formula  space group  theory  result
Zr₄ZnC₂  Cmcm  DFT (r2SCAN)  resistivity times mean free path along worst axis 34.6 ×10⁻¹⁶ Ω m²
Mn3PaSe6  R3  DFT (r2SCAN)  resistivity times mean free path along worst axis 61.3 ×10⁻¹⁶ Ω m²; spin polarisation of current 100 %